Computed values

We ran PBEsol on a (110)-stacked superlattice of perovskite-structured SrTiO3 and SrZrO3 (1 and 3 cation planes in turn, stress-free) (remark: not checked against measurements) and found that its total energy minus the combined energy of 0.25 SrTiO3 and 0.75 SrZrO3, each in the perovskite structure is 52.1 meV per formula unit.